Computed values

## C6N4 (space group Pm-3m)
r2SCAN+D4 results
remark: doubtful: it includes the strain energy of another functional's geometry
energy difference ΔE with respect to the P21/c phase: -296.4 meV per atom

## hexagonal AuS (space group P6<sub>3</sub>/mmc)
LDA (VWN) results
remark: doubtful: it includes the strain energy of another functional's geometry
energy difference ΔE with respect to the P21/c phase: 288.7 meV per atom